| Formula | Space group | System | Method | Remark | Result |
|---|---|---|---|---|---|
| α-cristobalite SiO<sub>2</sub> (101) with silanol number α<sub>OH</sub> = 4.9 nm⁻² (single silanols) | - | C atom (in C5H14OSbSeSi; bonded to 2 H, O and C) of the adsorbed product of the step O-Sb(OEt)2* + Se(SiMe3)2 → O-Sb(OEt)(Se(SiMe3))* + SiMe3(OEt) (earlier: Sb(OEt)3 binds at O-H and loses OEt as EtOH), coverage = 0.61/nm2 | r²SCAN ΔSCF on r²SCAN+rVV10 geometries | its lab check passed, but had no case like this; the product may have lower forms; less sure, as electrons probably drifted into a level that the hole pulls down | C 1s binding energy (referenced to the vacuum level of the adsorbate-free surface, calibrated to one measured line) 291.92 eV |
| fluorinated (111) surface of cubic bixbyite In<sub>2</sub>O<sub>3</sub> with 3.4 bridging F atoms per nm² | - | surface In atom (bonded to 4 O, and to F of the adsorbate; 1.2 Å below the adsorbate-free surface's top heavy atom) beside reacted MoF6 (split into F5MoO (with O from the slab, on In) and F (on In)), coverage = 0.56/nm2 | PBEsol ΔSCF on r²SCAN+rVV10 geometries | its lab check passed, but had no case like this; other products may be lower | indium 3d5/2 core-electron binding energy shift (ΔCEBE) from the same level in the substrate 0.42 eV |
| Ru<sub>2</sub>Al<sub>3</sub> | I4/mmm | vacancy-mediated migration of Cu, substituting for Ru, as a complex with a vacant Ru site | DFT (r2SCAN) | not checked against measurements; an upper bound; activation energies built on it missed their lab check | migration barrier within the (001) plane 3.36 eV; E<sub>m</sub> (3D), upper bound 6.43 eV; maximum saddle-point energy of the dopant-moving jumps, with the lowest dopant–vacancy pair as zero 2.30 eV |
| gaseous CoCp(NCMe) | - | name: (acetonitrile)(cyclopentadienyl)cobalt | binary-encounter-Bethe (BEB) theory on Hartree-Fock orbitals with an ωB97M-V threshold | not checked against measurements; a ground state's spin is unsure | total electron-impact ionization cross section Q<sub>ion</sub>(8 eV) 0.0749 Å²; total electron-impact ionization cross section Q<sub>ion</sub>(10 eV) 0.787 Å²; total electron-impact ionization cross section Q<sub>ion</sub>(12 eV) 1.70 Å²; total electron-impact ionization cross section Q<sub>ion</sub>(15 eV) 3.17 Å²; total electron-impact ionization cross section Q<sub>ion</sub>(20 eV) 6.59 Å²; total electron-impact ionization cross section Q<sub>ion</sub>(30 eV) 12.2 Å² |
| zinc blende AlN with Be on 12.5% of the cation sites and Ge on 12.5% of the cation sites | - | stress-free, one quasi-random Al36Be6Ge6N48 cell | HSE06 on r²SCAN+rVV10 geometries | this method missed its lab check | calculated E<sub>gap</sub> (counting any defect levels) 4.0 eV |
| free-standing (100) slab of tetragonal (P42/nmc) Hf<sub>0.5</sub>Zr<sub>0.5</sub>O<sub>2</sub> with 8 cation layers | - | 1 peroxo-type O adatom(s) per 37 Å² surface cell on each side, layer-by-layer Hf/Zr ordering, indices of the 3.6 × 3.6 × 5.2 Å bulk cell | r²SCAN on r²SCAN+rVV10 geometries | not checked against measurements; it may have no barrier to the lower form; only metastable | γ<sub>surf</sub> (mean of both faces, relative to the crystal and free O2 at 0 K) 1.7 J/m²; E<sub>rel</sub> w.r.t. monoclinic P21/c bulk and O<sub>2</sub>(g) at 0 K 602.3 meV per cation; magnitude of the vacuum-level offset between the two faces 0.03 eV |
| solid Ag4(C10H17N2)4 (C10H17N2 has SMILES CC1(C)CC2CC(C)(C)[N-]C2=N1) | - | molecular crystal, space group Fddd, 2 formula units per primitive cell, an ordered model of a disordered crystal | PBE0-D4//rev-vdW-DF2 | the same calculation in rev-vdW-DF2 missed its lab check on differences between like compounds; melting and decomposition are ignored; this method overstates metal-organics' vapor pressures, on average over tenfold | log10 vapour pressure (Pa) at 25 °C -11.7; log10 vapour pressure (Pa) at 275 °C 3.1; log10 vapour pressure (Pa) at 325 °C 4.6; log10 vapour pressure (Pa) at 375 °C 5.8; sublimation temperature T<sub>sub</sub> at a vapour pressure of 1 mmHg 519 K |
| amorphous GaZnO_x (Ga/Zn = 1/5) | - | O atom (bonded to 2 Ga and 1 Zn; 3.00 Å from the defect) at an O vacancy holding two H (charge +2; as one H on metal and a hydroxyl; the missing O was bonded to 1 Ga and 3 Zn; nearest metals Ga at 1.8 Å, Zn at 1.9 Å, Zn at 2.5 Å, Ga at 3.2 Å and Zn at 3.2 Å) | DFT (r2SCAN) | not checked against measurements; a learned potential made the glass; without the cell's charged background, about 0.2 eV higher per unit of positive charge; with the core hole its sign may differ | initial-state O 1s core-level binding energy shift relative to the O average in the defect-free film 0.10 eV; O 1s binding energy shift in the initial-state approximation, relative to the same atom without the defect 0.00 eV |
| saddle-point configuration for an inward F hop at the Sc-terminated ScSi(010) surface | - | axes c < a < b, the most weakly bound atom of an adsorbed layer of 10.3 F atoms/nm² (6 per cell), with the others left on the surface, between its most stable site up to 2.15 Å deep and that 2.15 to 4.3 Å deep | rev-vdW-DF2 | a whole plane shifted sideways, so it may depend on the slab's size; the saddle leads to a state with a displaced host atom; the saddle leads to a state with another adatom moved | maximum host displacement Δr<sub>max</sub> due to all F atoms in the cell 1.96 Å; total host strain energy E<sub>strain</sub> from all F atoms in the cell 6.82 eV |
| single H adatom on a bare TiO<sub>2</sub> anatase (101) slab | - | - | rev-vdW-DF2 | not checked against measurements | energy change on adsorbing an isolated atom on the surface (negative if bound) -2.387 eV |
| H-phase WTe<sub>2</sub> monolayer supported on a polar α-In<sub>2</sub>Se<sub>3</sub>-like Ga<sub>2</sub>S<sub>3</sub> monolayer | - | 1×1 on 1×1 cells, the polar layer strained to fit, the polar layer's dipole away from H-WTe2, which lies on its sixfold side | rev-vdW-DF2 | not checked against measurements; rough, as the gap is nearly or fully closed | valence band offset (H-WTe2's edge minus the polar layer's) 1.609 eV; valence band edge of H-WTe2 relative to the vacuum below the polar layer -3.759 eV; conduction band offset (H-WTe2's edge minus the polar layer's) 1.028 eV; conduction band edge of H-WTe2 relative to the vacuum below the polar layer -2.604 eV |
| adsorbed NH<sub>3</sub> on Rh(111) with preadsorbed PF<sub>3</sub> at 3.0 per nm² | - | 1.01 nm² surface supercell | optB88-vdW//rev-vdW-DF2 | the same calculation in rev-vdW-DF2 missed its lab check on clean surfaces | energy of adsorption (negative = exothermic) -1.29 eV; coverage-induced change in adsorption energy from the clean surface (positive if weaker) -0.15 eV |